An isolated Nb solute atom in hafnium zirconium nitride Hf4ZrN5 (No. 87) was studied in GGA-PBEsol, where its ΔH_sol(Nb on Zr site) equals -1.28 eV, its solution energy of Nb on the Zr site at saturation equals 0.11 eV and its change in supercell volume on replacing one zirconium atom with niobium equals -2.4 Å3.